DFT results

Crystal & Case & Method & Remark & Result \\
\hline
oxygen vacancy near the a-HfO₂/a-SiO₂ interface (model 2) & 0.6 Å into the amorphous SiO2 from interface 1, total charge 0, reaction: the O vacancy + H2 → 2 H on its cations & HISS & one path at one site in one model; the bonds that change differ from those named; not checked against measurements & energy of the initial state relative to the neutral site alone and H2 in the gas 0.34 eV; energy of the transition state relative to the neutral site alone and H2 in the gas 2.67 eV; energy of the final state relative to the neutral site alone and H2 in the gas -0.13 eV \\
vacant O site near the boundary between non-crystalline Hf₀.₅Zr₀.₅O₂ and non-crystalline SiO₂ & 0.3 Å into the amorphous Hf0.5Zr0.5O2 from interface 1, total charge 0, reaction: the O vacancy + H2 → 2 H on its cations & HISS & one path at one site in one model; the H2 is bound to the site; the reactants have a lower arrangement; not checked against measurements & energy of the initial state relative to the neutral site alone and H2 in the gas 0.52 eV \\
near-interfacial O vacancy in the am-Al₂O₃/SnO(001) heterostructure & 6.0 Å into the amorphous Al2O3 from interface 1, total charge 0, reaction: the O vacancy + H2 → 2 H on its cations & RPBE & one path at one site in one model; not checked against measurements & energy of the initial state relative to the neutral site alone and H2 in the gas 0.58 eV; energy of the transition state relative to the neutral site alone and H2 in the gas 1.13 eV; energy of the final state relative to the neutral site alone and H2 in the gas -0.69 eV \\
an O vacancy near the interface of GeO2 on Ge(001) (model 2) & 1.5 Å into the Ge from interface 1, total charge 0, reaction: Ge-Ge + H2 → Ge-H + H-Ge & r²SCAN & one path at one site in one model; not checked against measurements & energy of the initial state relative to the neutral site alone and H2 in the gas 0.02 eV; energy of the transition state relative to the neutral site alone and H2 in the gas 2.49 eV \\